formula	system	method	remark	mean S-Au ICOHP for added S bonded to 4 Au [eV]	mean ICOBI per S–Au bond, added S with 4 Au neighbours
S/Au(100) with 0.7 S atoms nm⁻² adsorbed on the originally clean surface	1.34 nm² surface cell	r2SCAN+rVV10	from a provisional projection	-1.74	0.29